Simulation summary

Within r2SCAN, AsCs3F9InMn3 (C222, orthorhombic) is found to have a largest altermagnetic splitting between spin-up and spin-down bands of 0.31 eV, a mean altermagnetic spin-splitting energy ⟨ΔE⟩ of 0.106 eV and an energy of the lowest non-altermagnetic order relative to the lowest altermagnetic order of 2.0 meV per magnetic atom.

BaMn2PSb (I4mm, tetragonal) was studied in r2SCAN, where its largest altermagnetic splitting between spin-up and spin-down bands equals 0.38 eV, its mean altermagnetic spin-splitting energy ⟨ΔE⟩ equals 0.116 eV and its energy of the lowest non-altermagnetic order relative to the lowest altermagnetic order equals 16.3 meV per magnetic atom.

Within r2SCAN, GaRuO4 (gallium ruthenium oxide) (I4_1md, tetragonal) is found to have a largest altermagnetic splitting between spin-up and spin-down bands of 0.68 eV, a mean altermagnetic spin-splitting energy ⟨ΔE⟩ of 0.156 eV and an energy of the lowest non-altermagnetic order relative to the lowest altermagnetic order of 18.6 meV per magnetic atom.

Fe2GeO5 (I4_1/amd, tetragonal) was studied in r²SCAN+U, where its largest altermagnetic splitting between spin-up and spin-down bands equals 0.54 eV, its mean altermagnetic spin-splitting energy ⟨ΔE⟩ equals 0.098 eV and its energy of the lowest non-altermagnetic order relative to the lowest altermagnetic order equals 8.2 meV per magnetic atom.

CaO6RuScSr (P2_1, monoclinic) was studied in r2SCAN, where its largest altermagnetic splitting between spin-up and spin-down bands equals 0.09 eV, its mean altermagnetic spin-splitting energy ⟨ΔE⟩ equals 0.015 eV and its energy of the lowest non-altermagnetic order relative to the lowest altermagnetic order equals -0.5 meV per magnetic atom.

CoFe3V2O10 (cobalt iron vanadium oxide) (P2_1/c, monoclinic) was studied in r²SCAN+U, where its largest altermagnetic splitting between spin-up and spin-down bands equals 0.09 eV, its mean altermagnetic spin-splitting energy ⟨ΔE⟩ equals 0.007 eV and its energy of the lowest non-altermagnetic order relative to the lowest altermagnetic order equals 8.0 meV per magnetic atom.

perovskite terbium chromite was studied in r2SCAN, where its largest altermagnetic splitting between spin-up and spin-down bands equals 0.14 eV, its mean altermagnetic spin-splitting energy ⟨ΔE⟩ equals 0.017 eV and its energy of the lowest non-altermagnetic order relative to the lowest altermagnetic order equals 4.8 meV per magnetic atom.

Cm2Zr2O7 (Fd-3m) was studied in r2SCAN, where its largest altermagnetic splitting between spin-up and spin-down bands equals 0.31 eV, its mean altermagnetic spin-splitting energy ⟨ΔE⟩ equals 0.067 eV and its energy of the lowest non-altermagnetic order relative to the lowest altermagnetic order equals -0.2 meV per magnetic atom.

yttrium orthoferrite (R3c, rhombohedral) was studied in r2SCAN, where its largest altermagnetic splitting between spin-up and spin-down bands equals 0.13 eV, its mean altermagnetic spin-splitting energy ⟨ΔE⟩ equals 0.025 eV and its energy of the lowest non-altermagnetic order relative to the lowest altermagnetic order equals 81.3 meV per magnetic atom.

Within r²SCAN+U, cobalt(II) oxide (P6_3/mmc, hexagonal) is found to have a largest altermagnetic splitting between spin-up and spin-down bands of 0.47 eV, a mean altermagnetic spin-splitting energy ⟨ΔE⟩ of 0.086 eV and an energy of the lowest non-altermagnetic order relative to the lowest altermagnetic order of 38.8 meV per magnetic atom.

AsCuFeO5 (C2/c, monoclinic) was studied in r2SCAN, where its largest altermagnetic splitting between spin-up and spin-down bands equals 0.33 eV, its mean altermagnetic spin-splitting energy ⟨ΔE⟩ equals 0.063 eV and its energy of the lowest non-altermagnetic order relative to the lowest altermagnetic order equals 20.9 meV per magnetic atom.

Within r2SCAN, YMoO3 (Pnma) is found to have a largest altermagnetic splitting between spin-up and spin-down bands of 0.11 eV, a mean altermagnetic spin-splitting energy ⟨ΔE⟩ of 0.015 eV and an energy of the lowest non-altermagnetic order relative to the lowest altermagnetic order of 11.8 meV per magnetic atom.

KCoO2 (potassium cobalt oxide) (Pna2_1, orthorhombic) was studied in r²SCAN+U, where its largest altermagnetic splitting between spin-up and spin-down bands equals 0.19 eV, its mean altermagnetic spin-splitting energy ⟨ΔE⟩ equals 0.019 eV and its energy of the lowest non-altermagnetic order relative to the lowest altermagnetic order equals 51.5 meV per magnetic atom.

Within r²SCAN+U, Fe2O(PO4) (P4122) is found to have a largest altermagnetic splitting between spin-up and spin-down bands of 0.62 eV, a mean altermagnetic spin-splitting energy ⟨ΔE⟩ of 0.219 eV and an energy of the lowest non-altermagnetic order relative to the lowest altermagnetic order of 26.0 meV per magnetic atom.

Within r²SCAN+U, Cu2Ni7O12 (copper nickel oxide) (C2/m, monoclinic) is found to have a largest altermagnetic splitting between spin-up and spin-down bands of 0.31 eV, a mean altermagnetic spin-splitting energy ⟨ΔE⟩ of 0.062 eV and an energy of the lowest non-altermagnetic order relative to the lowest altermagnetic order of 0.8 meV per magnetic atom.

Li2Fe3O5 (lithium iron oxide) (Pnna, orthorhombic) was studied in r²SCAN+U, where its largest altermagnetic splitting between spin-up and spin-down bands equals 1.26 eV, its mean altermagnetic spin-splitting energy ⟨ΔE⟩ equals 0.367 eV and its energy of the lowest non-altermagnetic order relative to the lowest altermagnetic order equals 26.1 meV per magnetic atom.